r²SCAN with semicore states gives a Zn atom (bonded to 4 O at 1.90 to 2.16 Å) (the lower in coupling of 2 such) in amorphous InGaZnO4 of low density (4.75 g/cm³) (defect-free, quenched sample 1) (remark: such values missed their lab check; a learned potential made the glass) a ⁶⁷Zn C_Q of 27.9 MHz.